First-principles data

Q: What does r²SCAN+D3(BJ) give for a neutral sulfur-on-selenium antisite (next to 2 Hf and 1 Zr) in monoclinic HfZrS₂Se₂ (Pm) (24-atom host supercell)?
A: The average outward breathing displacement of the defect's nearest neighbours is -0.023 angstrom and the maximum atomic displacement in the host lattice is 0.026 angstrom.

Task: estimate the WC result for thallium-site silicon in monoclinic TlBS₃ (P2₁/c) (12.5% Si substitution).
Answer: net spin magnetic moment per cell 1 μB and largest single-site spin moment (m_max) 0.159 μB

Task: estimate the PBE result for selenium-site sulfur in cubic nickel selenide (NiSe₂) (Pa3̄) (on 1 of 16 sublattice sites) (remark: doubtful: it includes the strain energy of another functional's geometry).
Answer: substitution energy E_sub 0.01 eV

Task: estimate the PBEsol result for the NiAs-type PtBi (101̄0) surface (15.1-Å-thick slab).
Answer: surface energy σ 0.73 J/m2

Q: What does r2SCAN give for a (001)-oriented surface of tetragonal lutetium nickel phosphide (LuNi₄P₂) (P4₂/mnm) (5.3-Å-thick slab)?
A: The electronic density of states near the Fermi level (within about 0.2 eV) is 0.893 states/eV per atom.

Q: What does LDA give for the (110) surface of AgCuAl2 (P4mm) (8.0 Å film)?
A: The mean nearest-neighbor separation is 2.588 angstrom, the film thickness measured between the outermost atomic centers is 6.193 angstrom and the shortest nearest-neighbor distance is 2.407 angstrom.

Task: estimate the PBEsol result for a free-standing 2D crystal of WSeTe (remark: doubtful).
Answer: ionisation energy 5.34 eV

Task: estimate the PBE result for trigonal Gd₈O₈SeS₃ (P3̄m1).
Answer: crystallographic density D_x 7.371 g/cc, mean nearest-neighbor separation 2.434 angstrom, lattice parameter a 7.759 angstrom, unit cell dimension c 6.747 angstrom, mean bond length at the Se site for 6-fold coordination 2.964 angstrom and mean bond length at the S site for 6-fold coordination 2.938 angstrom

Task: estimate the r2SCAN result for a neutral hydrogen interstitial in monoclinic NaHS (P2₁/m) (36-atom host supercell).
Answer: computed largest gap near E_F 2.152 eV and computed highest occupied to lowest unoccupied eigenvalue gap 0.848 eV

Q: What does r2SCAN give for a (111)-oriented surface of cubic yttrium boride (YB₆) (Pm3̄m) (7.0-Å-thick slab)?
A: The surface energy σ is 1.43 J/m2.

Q: What does BLYP give for orthorhombic SrPbHfTiO₆ (Pmmm)?
A: The harmonic mean of the directional hole effective masses is 0.503 m₀.

Q: What does PBE give for Pb substituting for Ga in β-GaAlO3 (C2/m) (16.7% Pb)?
A: The net spin magnetic moment per cell is 0.958 μB and the largest single-site spin moment (m_max) is 0.211 μB.